Simulation summary

Task: estimate the PBE0-D3(BJ) on r2SCAN+rVV10 geometries result for one HCl molecule in compacted amorphous SiO$_2$ (site of lowest insertion energy in one supercell, nearest atom of the unperturbed glass 2.78 Å from its center, tightest contact H–O 1.84 Å) (remark: not checked against measurements; the glass is a bond-switching model; for the intact gas, which may also react with the glass).
Answer: energy of solution from the gas phase (negative if energetically favourable) 0.05 eV

Task: estimate the r2SCAN+rVV10 on r2SCAN geometries result for Ru_i in amorphous La$_2$Si$_2$O$_7$ (charge q = +4, E$_F$ − E$_{VBM}$ = E$_g$/2, mean of the per-cell minimum-energy sites) (remark: not checked against measurements; a learned potential made the glass).
Answer: formation energy in the Ru-rich limit (bulk Ru reference) 4.75 eV and solution energy relative to an isolated Ru atom -1.92 eV

Q: What does PBEsol on rescaled r2SCAN geometries give for the F interstitial in RuAl [Pm$\bar{3}$m, No. 221] (F incorporated from HF with loss of H$_2$, at its preferred site coordinated to 2 Al and 2 Ru) (remark: not checked against measurements)?
A: The solution energy E$_{sol}$ excluding zero-point energy is 4.01 eV and the energy of solution corrected for zero-point vibrations using r2SCAN frequencies is 3.96 eV.

Task: estimate the PBEsol on r2SCAN geometries result for Si on Ti's site in TiB2 [P6/mmm] (remark: not checked against measurements; may not be converged with the cell's size).
Answer: solution energy of Si relative to bulk Si and bulk Ti 5.86 eV